First-principles data

Ba5Pt2Sn (space group I4/mcm)
functional: GGA-PBEsol
energy of formation: -0.65 eV per atom

C10H16O5 (space group P1)
functional: PET-OMAD-S+D3(BJ) (machine-learned potential)
remark: doubtful: the cell isn't fully relaxed
lowest optical phonon at the zone centre (negative if imaginary): 53.13 cm⁻¹

MgLa2Co2 (space group Cmmm), spins ferromagnetic
functional: GGA-PBEsol
energy of formation: -0.06 eV per atom

Ge3Bi2Te6 (space group R3m), 6 GPa
functional: HSE
computed band gap: 0.00 eV
lab value: Ge3Bi2Te6 (R-3m) at ambient pressure: band gap 0.24 eV (0 K)

Fe4Cd3Ge (space group P4/mmm), in the Fe4Al3Ge lattice
functional: optB86b-vdW
net moment: 0.59 μB per atom

CaSF (space group C2/m)
functional: SevenNet-0 (machine-learned potential)
lowest optical phonon at the zone centre (negative if imaginary): 83.13 cm⁻¹

AlB4N3As2 (space group R3m)
functional: DFT-LDA
density of states within about 0.2 eV of the Fermi level: 0.074 states/eV per atom

Fe2In3 (space group P-3m1)
functional: MACE-MPA-0 (machine-learned potential)
remark: without LO-TO splitting
top optical phonon: 207 cm⁻¹